Relaxed structures from a DFT study of N on Se's site at the Se core of the 30° Shockley partial in ZnSe (F-43m)

They can include metastable forms and reference structures, such as a clean host or a free molecule. Learned potentials proposed many of the starting structures, and made any amorphous part.

The defect in the dipole's cell (NSe287Zn288, charge +2, net moment 1 μB), relaxed in r2SCAN:
576
Lattice="21.4935 -19.6491 0.9503 20.2659 19.6491 -1.1305 0 0 16.0278" pbc="T T T"
Se 11.015 9.384 -0.542
Zn 27.234 10.237 -0.515
Se 27.244 12.675 -0.471
Se 15.685 6.107 -0.389
Se 22.645 6.117 -0.351
Zn 17.998 6.918 -0.353
Zn 24.94 6.957 -0.411
Se 17.99 9.378 -0.378
Se 24.933 9.401 -0.424
Zn 13.339 10.188 -0.441
Zn 20.302 10.202 -0.372
Se 13.365 12.663 -0.434
Zn 15.696 13.464 -0.358
Zn 22.638 13.491 -0.373
Zn 22.687 3.667 -0.276
Se 20.325 12.661 -0.344
Se 22.699 15.949 -0.291
Zn 18.091 16.762 -0.253
Se 25.215 -0.428 -0.085
Zn 27.465 0.456 -0.107
Zn 25.407 -2.884 0.107
Se 30.204 -3.625 0.225
Zn 11.562 -2.858 0.248
Se 13.909 -6.949 0.327
Zn 30.188 -6.128 0.319
Zn 9.3 -6.191 0.53
Se 9.305 -3.76 0.594
Zn 32.559 -2.915 0.577
Se 37.25 -3.718 0.671
Zn 4.748 -2.86 0.781
Se 39.722 -0.425 0.829
Se 32.774 -0.419 0.869
Zn 9.472 0.378 0.917
Zn 37.433 0.417 0.87
Se 4.924 -0.405 0.964
Zn 2.614 0.431 1.01
Se 37.596 2.866 1.065
Zn 5.139 3.689 1.211
Zn 33.081 3.787 1.208
Se 9.827 2.795 1.35
Se 33.064 6.204 1.274
Zn 30.735 0.66 1.406
Zn 7.525 6.917 1.398
Se 30.75 3.026 1.454
Zn 12.214 3.521 1.517
Se 12.177 6.027 1.513
Zn 28.401 7.01 1.462
Se 28.402 9.438 1.476
Zn 26.092 13.487 1.547
Se 26.117 6.146 1.589
Zn 14.486 6.887 1.6
Se 14.498 9.361 1.569
Se 21.464 9.388 1.629
Zn 16.818 10.18 1.622
Zn 23.77 10.215 1.587
Se 16.849 12.648 1.645
Se 23.782 12.666 1.621
Se 16.923 2.839 1.702
Se 23.87 2.847 1.735
Zn 19.223 3.659 1.736
Zn 26.138 3.709 1.658
Se 19.174 6.113 1.66
Zn 21.478 6.935 1.652
Zn 19.17 13.473 1.664
Se 19.233 15.934 1.741
Zn 21.554 16.774 1.724
Se 14.796 -0.427 1.81
Se 21.714 -0.422 1.888
Se 28.691 -0.412 1.92
Zn 17.097 0.382 1.859
Zn 24.007 0.401 1.891
Se 24.284 -16.767 2.122
Zn 19.652 -15.94 2.142
Se 19.587 -3.677 2.056
Se 26.626 -3.674 2.134
Zn 14.984 -2.858 2.08
Zn 21.893 -2.869 2.056
Se 19.705 -13.489 2.211
Se 26.673 -13.502 2.235
Zn 22.027 -12.667 2.193
Se 22.039 -10.212 2.206
Zn 17.404 -9.368 2.236
Zn 24.361 -9.404 2.223
Se 17.356 -6.92 2.192
Se 24.348 -6.942 2.18
Zn 19.671 -6.126 2.159
Zn 26.669 -6.147 2.228
Zn 28.953 -2.899 2.183
Zn 15.12 -12.641 2.295
Se 29.024 -10.252 2.314
Se 15.098 -10.205 2.325
Se 31.359 -6.95 2.344
Zn 12.742 -6.14 2.333
Se 12.689 -3.708 2.273
Zn 31.346 -9.437 2.397
Zn 10.455 -9.413 2.483
Se 10.442 -6.982 2.529
Zn 33.696 -6.178 2.514
Se 33.745 -3.697 2.584
Zn 8.179 -2.929 2.612
Zn 36.1 -2.901 2.678
Se 5.86 -3.714 2.766
Se 8.387 -0.528 2.842
Zn 40.887 0.425 2.841
Se 36.254 -0.433 2.861
Zn 34.001 0.458 2.895
Se 1.424 -0.414 2.983
Zn 6.104 0.413 3.006
Zn 36.483 3.717 3.082
Se 6.31 2.851 3.221
Se 34.157 2.886 3.19
Zn 31.904 7.008 3.295
Zn 8.698 3.548 3.387
Se 8.689 6.047 3.405
Zn 29.543 3.811 3.474
Se 29.582 6.221 3.452
Zn 11.014 6.878 3.499
Se 11.015 9.365 3.459
Zn 27.229 10.226 3.493
Se 27.225 12.662 3.539
Se 13.405 2.815 3.606
Se 15.679 6.1 3.617
Zn 24.943 6.956 3.598
Se 17.987 9.379 3.629
Se 24.928 9.398 3.584
Zn 13.336 10.182 3.563
Zn 20.301 10.201 3.635
Se 13.364 12.658 3.572
Zn 15.695 13.463 3.648
Zn 22.635 13.487 3.635
Se 27.318 2.881 3.666
Zn 15.73 3.639 3.68
Zn 22.701 3.674 3.734
Se 22.65 6.121 3.658
Zn 17.995 6.919 3.655
Se 20.322 12.659 3.662
Se 22.689 15.944 3.715
Zn 13.608 0.377 3.788
Se 20.411 2.846 3.751
Zn 18.093 16.762 3.753
Se 18.263 -0.421 3.892
Se 25.208 -0.428 3.915
Zn 20.561 0.399 3.892
Zn 27.459 0.454 3.896
Se 11.314 -0.546 3.964
Se 20.79 -16.772 4.138
Zn 23.12 -15.941 4.124
Se 16.124 -3.68 4.109
Se 23.091 -3.68 4.076
Zn 18.424 -2.867 4.056
Zn 25.405 -2.884 4.113
Se 23.179 -13.487 4.195
Zn 18.563 -12.655 4.221
Zn 25.507 -12.674 4.227
Se 18.557 -10.205 4.237
Se 25.53 -10.212 4.234
Zn 20.876 -9.396 4.209
Se 20.845 -6.942 4.168
Se 27.862 -6.936 4.248
Zn 16.204 -6.126 4.212
Zn 23.16 -6.139 4.173
Se 30.204 -3.625 4.233
Se 16.246 -13.489 4.287
Zn 13.936 -9.4 4.338
Zn 27.859 -9.412 4.298
Se 13.904 -6.963 4.327
Zn 30.189 -6.128 4.328
Zn 11.525 -2.933 4.308
Se 11.622 -10.215 4.469
Zn 9.273 -6.199 4.552
Se 9.249 -3.772 4.631
Zn 32.559 -2.915 4.585
Se 37.25 -3.719 4.677
Zn 4.737 -2.872 4.793
Se 39.726 -0.424 4.837
Se 4.871 -0.414 4.947
Se 32.771 -0.419 4.877
Zn 37.436 0.416 4.879
Zn 2.579 0.436 4.993
Se 37.597 2.866 5.073
Zn 5.125 3.696 5.21
Zn 33.079 3.785 5.216
Se 33.062 6.202 5.282
Zn 30.73 0.658 5.412
Zn 7.52 6.93 5.373
Se 9.912 2.792 5.459
Se 30.748 3.024 5.462
Se 12.194 6.097 5.537
Zn 28.402 7.008 5.471
Se 28.401 9.435 5.484
Zn 12.227 3.632 5.596
Se 26.119 6.146 5.597
Zn 14.513 6.914 5.613
Se 14.506 9.381 5.577
Se 21.462 9.389 5.637
Zn 16.826 10.193 5.63
Zn 23.768 10.215 5.596
Se 23.778 12.665 5.63
Zn 26.086 13.487 5.559
Se 16.921 2.847 5.713
Se 23.876 2.849 5.746
Zn 19.229 3.661 5.741
Zn 26.143 3.71 5.667
Se 19.171 6.115 5.668
Zn 21.477 6.936 5.659
Se 16.853 12.657 5.652
Zn 19.174 13.478 5.672
Se 19.237 15.939 5.749
Zn 21.558 16.78 5.733
Se 14.763 -0.419 5.889
Se 21.74 -0.422 5.915
Se 28.685 -0.412 5.926
Zn 10.293 0.367 5.909
Zn 17.075 0.4 5.868
Zn 24.028 0.404 5.907
Se 24.274 -16.765 6.124
Se 19.598 -3.68 6.073
Se 26.623 -3.673 6.141
Zn 14.966 -2.859 6.109
Zn 21.904 -2.873 6.069
Zn 19.653 -15.937 6.15
Se 19.703 -13.485 6.22
Se 26.67 -13.496 6.229
Zn 22.027 -12.667 6.202
Se 22.037 -10.211 6.215
Zn 24.36 -9.404 6.232
Se 17.366 -6.94 6.219
Se 24.344 -6.941 6.188
Zn 19.676 -6.13 6.17
Zn 26.666 -6.148 6.237
Zn 28.95 -2.898 6.19
Zn 15.118 -12.644 6.303
Se 15.095 -10.209 6.334
Se 29.023 -10.245 6.309
Zn 17.408 -9.386 6.25
Se 31.361 -6.957 6.35
Zn 12.746 -6.175 6.344
Se 12.695 -3.739 6.291
Zn 31.352 -9.447 6.401
Zn 10.454 -9.425 6.489
Se 10.443 -6.995 6.532
Zn 33.696 -6.181 6.521
Se 33.745 -3.699 6.59
Zn 8.153 -2.882 6.667
Zn 36.1 -2.903 6.684
Se 5.849 -3.715 6.778
Se 8.213 -0.452 6.893
Se 36.252 -0.434 6.867
Zn 40.896 0.422 6.853
Zn 34 0.458 6.901
Se 1.438 -0.409 6.998
Zn 5.986 0.474 6.966
Zn 36.482 3.718 7.088
Se 6.294 2.897 7.218
Se 34.157 2.886 7.198
Zn 31.905 7.008 7.305
Zn 8.68 3.671 7.383
Se 8.674 6.127 7.402
Zn 29.545 3.811 7.482
Se 29.583 6.221 7.461
Zn 11.02 6.891 7.537
Se 11.017 9.376 7.476
Zn 27.232 10.233 7.501
Se 27.235 12.67 7.545
Se 13.448 2.836 7.639
Se 15.689 6.117 7.631
Zn 24.944 6.958 7.605
Se 17.991 9.387 7.638
Se 24.931 9.401 7.592
Zn 13.34 10.186 7.575
Zn 20.304 10.206 7.644
Se 13.366 12.661 7.58
Zn 22.637 13.491 7.644
Se 27.319 2.881 7.676
Zn 15.758 3.661 7.715
Zn 22.7 3.674 7.741
Se 22.65 6.122 7.664
Zn 18.002 6.929 7.668
Se 20.324 12.664 7.671
Zn 15.696 13.464 7.657
Se 22.693 15.948 7.726
Se 20.409 2.847 7.759
Zn 18.091 16.762 7.761
Se 18.254 -0.417 7.896
Se 25.21 -0.426 7.934
Zn 20.555 0.4 7.903
Zn 27.462 0.455 7.909
Se 11.473 -0.471 8
Zn 13.727 0.417 7.98
Se 20.792 -16.773 8.145
Zn 23.122 -15.942 8.135
Se 16.123 -3.679 8.123
Se 23.093 -3.679 8.091
Zn 18.423 -2.862 8.068
Zn 25.406 -2.883 8.122
Se 23.183 -13.488 8.202
Zn 18.561 -12.652 8.233
Zn 25.515 -12.681 8.236
Se 25.532 -10.217 8.24
Zn 20.874 -9.394 8.218
Se 20.844 -6.94 8.182
Zn 16.204 -6.124 8.227
Zn 23.159 -6.137 8.183
Se 30.203 -3.625 8.238
Se 16.245 -13.488 8.295
Se 18.555 -10.202 8.257
Zn 13.937 -9.402 8.35
Zn 27.863 -9.424 8.307
Se 13.906 -6.966 8.343
Se 27.863 -6.943 8.253
Zn 30.188 -6.129 8.331
Zn 11.548 -2.894 8.3
Se 11.622 -10.214 8.479
Zn 9.288 -6.196 8.554
Se 9.283 -3.766 8.62
Zn 32.558 -2.915 8.59
Se 37.25 -3.718 8.685
Zn 4.741 -2.858 8.8
Se 39.722 -0.424 8.842
Se 32.774 -0.419 8.884
Zn 37.433 0.417 8.884
Se 4.891 -0.405 8.978
Zn 2.592 0.434 9.024
Zn 9.415 0.361 9.01
Se 37.595 2.866 9.079
Zn 5.132 3.692 9.229
Zn 33.082 3.788 9.224
Se 33.065 6.205 9.291
Zn 30.736 0.66 9.421
Se 9.828 2.787 9.383
Zn 7.523 6.918 9.416
Se 30.751 3.027 9.47
Zn 28.402 7.011 9.478
Se 28.403 9.438 9.492
Zn 12.22 3.514 9.644
Se 12.174 6.024 9.554
Se 26.118 6.147 9.605
Zn 14.483 6.886 9.625
Se 14.497 9.361 9.586
Se 21.465 9.39 9.645
Zn 16.817 10.18 9.641
Zn 23.771 10.216 9.603
Se 23.783 12.667 9.637
Zn 26.093 13.488 9.566
Se 16.93 2.842 9.734
Zn 26.139 3.709 9.675
Se 19.176 6.116 9.676
Zn 21.48 6.937 9.667
Se 16.849 12.648 9.661
Zn 19.169 13.473 9.68
Zn 21.552 16.774 9.741
Se 23.872 2.849 9.755
Zn 19.227 3.662 9.753
Se 19.232 15.934 9.757
Se 21.715 -0.418 9.938
Se 28.691 -0.412 9.935
Zn 17.121 0.386 9.918
Zn 24.009 0.403 9.92
Se 14.828 -0.417 10.031
Se 24.277 -16.765 10.135
Se 19.592 -3.672 10.086
Se 26.626 -3.673 10.148
Zn 14.986 -2.858 10.14
Zn 21.898 -2.867 10.08
Zn 19.651 -15.939 10.155
Se 19.704 -13.488 10.226
Se 26.67 -13.5 10.248
Zn 22.027 -12.666 10.207
Se 22.039 -10.211 10.221
Zn 24.361 -9.403 10.236
Se 17.354 -6.912 10.249
Se 24.347 -6.941 10.193
Zn 19.67 -6.122 10.182
Zn 26.669 -6.146 10.24
Zn 28.953 -2.898 10.196
Zn 15.121 -12.639 10.312
Se 29.023 -10.251 10.326
Se 15.098 -10.203 10.345
Zn 17.404 -9.362 10.267
Se 12.694 -3.712 10.3
Zn 31.345 -9.435 10.41
Se 31.359 -6.949 10.356
Zn 12.744 -6.14 10.35
Zn 10.456 -9.413 10.498
Se 10.445 -6.983 10.542
Zn 33.696 -6.177 10.528
Se 33.745 -3.696 10.597
Zn 8.172 -2.897 10.639
Zn 36.1 -2.901 10.692
Se 5.859 -3.714 10.784
Se 8.347 -0.516 10.937
Se 36.255 -0.433 10.876
Zn 40.883 0.424 10.858
Zn 34.003 0.459 10.909
Se 1.419 -0.414 11.003
Zn 6.088 0.405 11.009
Zn 36.484 3.718 11.096
Se 6.3 2.849 11.233
Se 34.158 2.887 11.205
Zn 31.907 7.015 11.311
Zn 8.691 3.544 11.41
Se 8.683 6.049 11.42
Zn 29.545 3.815 11.489
Se 29.585 6.226 11.468
Zn 11.004 6.891 11.523
Se 11.011 9.374 11.475
Zn 27.234 10.233 11.509
Se 15.676 6.09 11.633
Zn 24.942 6.957 11.614
Se 17.987 9.371 11.645
Se 24.932 9.401 11.6
Zn 13.335 10.184 11.578
Se 13.364 12.66 11.586
Se 27.24 12.67 11.554
Se 13.438 2.693 11.67
Se 27.32 2.883 11.682
Zn 15.7 3.625 11.723
Se 22.647 6.119 11.673
Zn 17.99 6.908 11.674
Zn 20.299 10.197 11.651
Se 20.323 12.656 11.678
Zn 15.695 13.463 11.663
Zn 22.635 13.486 11.65
Se 22.691 15.943 11.73
Se 20.402 2.843 11.769
Zn 22.693 3.671 11.752
Zn 18.092 16.763 11.769
Se 25.213 -0.427 11.937
Zn 20.515 0.395 11.937
Zn 27.463 0.456 11.913
Se 11.494 -0.499 11.985
Se 18.211 -0.405 11.976
Zn 23.116 -15.94 12.138
Se 23.095 -3.681 12.096
Zn 25.407 -2.885 12.13
Zn 18.402 -2.844 12.071
Se 20.787 -16.773 12.151
Se 23.178 -13.486 12.208
Zn 18.564 -12.655 12.238
Zn 25.506 -12.673 12.241
Se 25.53 -10.211 12.246
Zn 20.878 -9.393 12.225
Se 20.848 -6.94 12.186
Zn 23.163 -6.139 12.188
Se 16.095 -3.608 12.192
Se 30.204 -3.622 12.246
Se 16.248 -13.488 12.303
Se 18.56 -10.205 12.258
Zn 27.859 -9.41 12.31
Se 13.908 -6.946 12.346
Se 27.862 -6.934 12.26
Zn 16.189 -6.056 12.259
Zn 30.188 -6.125 12.34
Zn 11.554 -2.867 12.35
Zn 13.903 0.187 12.312
Zn 13.94 -9.383 12.357
Se 11.627 -10.206 12.484
Zn 9.29 -6.183 12.568
Se 9.282 -3.756 12.639
Zn 32.559 -2.914 12.598
Se 37.25 -3.718 12.692
Zn 4.738 -2.868 12.807
Se 32.773 -0.418 12.89
Se 39.727 -0.424 12.855
Zn 37.437 0.416 12.894
Se 4.866 -0.412 12.968
Zn 2.577 0.438 13.013
Se 37.597 2.865 13.088
Zn 5.122 3.695 13.219
Zn 33.081 3.789 13.23
Se 33.065 6.206 13.296
Zn 30.734 0.661 13.426
Zn 7.516 6.934 13.385
Se 9.925 2.796 13.461
Se 30.75 3.027 13.476
Se 12.193 6.097 13.544
Zn 28.406 7.019 13.485
Se 28.413 9.448 13.498
Zn 12.262 3.629 13.584
Se 26.122 6.15 13.611
Zn 14.509 6.913 13.622
Se 14.506 9.381 13.59
Zn 16.826 10.191 13.644
Zn 23.764 10.21 13.609
Se 23.783 12.663 13.643
Zn 26.092 13.49 13.57
Se 16.879 2.764 13.723
Zn 26.141 3.713 13.681
Se 19.155 6.078 13.681
Zn 21.458 6.918 13.673
Se 21.458 9.376 13.651
Se 16.853 12.656 13.666
Zn 19.174 13.477 13.686
Zn 21.559 16.78 13.748
Se 23.874 2.849 13.76
Zn 19.177 3.607 13.755
Se 19.238 15.939 13.764
N 14.834 -0.432 13.933
Se 21.733 -0.426 13.933
Se 28.69 -0.411 13.941
Zn 16.681 0.253 13.874
Zn 10.339 0.356 13.864
Zn 24.02 0.404 13.922
Se 24.27 -16.764 14.138
Se 19.589 -3.672 14.09
Zn 21.893 -2.876 14.084
Zn 14.94 -2.387 14.088
Zn 19.654 -15.94 14.165
Se 19.706 -13.489 14.234
Se 26.667 -13.496 14.244
Zn 22.029 -12.668 14.217
Se 22.041 -10.213 14.229
Zn 24.363 -9.405 14.247
Se 17.366 -6.926 14.234
Se 24.348 -6.942 14.202
Zn 19.676 -6.115 14.185
Se 26.627 -3.674 14.156
Zn 28.952 -2.897 14.204
Zn 15.12 -12.638 14.317
Se 15.098 -10.202 14.349
Se 29.021 -10.241 14.323
Zn 17.407 -9.371 14.265
Zn 26.669 -6.148 14.252
Se 12.776 -3.659 14.302
Zn 31.347 -9.438 14.414
Se 31.359 -6.95 14.363
Zn 12.781 -6.099 14.358
Zn 10.467 -9.398 14.502
Se 10.477 -6.964 14.542
Zn 33.696 -6.178 14.535
Se 33.744 -3.697 14.604
Zn 8.172 -2.882 14.666
Zn 36.1 -2.902 14.698
Se 5.863 -3.71 14.788
Se 8.253 -0.447 14.867
Se 36.252 -0.434 14.881
Zn 40.9 0.421 14.871
Zn 34 0.459 14.915
Se 1.443 -0.41 15.019
Zn 6.012 0.472 14.97
Zn 36.483 3.718 15.102
Se 6.298 2.897 15.226
Se 34.158 2.887 15.211
Zn 31.906 7.016 15.317
Zn 8.683 3.675 15.368
Se 8.674 6.131 15.41
Zn 13.917 0.263 15.514
Zn 29.545 3.815 15.495
Se 29.585 6.225 15.474
Zn 11.017 6.902 15.533
Se 13.459 2.755 15.592
Se 27.32 2.883 15.688
Zn 15.734 3.65 15.691
Se 20.395 2.838 15.769
Se 18.188 -0.415 15.855
Zn 20.495 0.388 15.891
Se 11.562 -0.439 15.973
Se 23.095 -3.682 16.102
Se 16.078 -3.619 16.061
Zn 18.387 -2.846 16.081
Se 20.793 -16.774 16.16
Zn 23.123 -15.943 16.151
Se 23.184 -13.489 16.218
Zn 18.563 -12.656 16.244
Zn 20.877 -9.394 16.23
Se 20.848 -6.942 16.191
Zn 16.192 -6.062 16.214
Zn 23.162 -6.139 16.196
Se 16.246 -13.488 16.308
Zn 25.516 -12.682 16.252
Se 18.56 -10.206 16.262
Se 25.533 -10.218 16.256
Zn 27.864 -9.424 16.323
Se 27.864 -6.943 16.269
Zn 13.939 -9.386 16.361
Se 11.626 -10.205 16.492
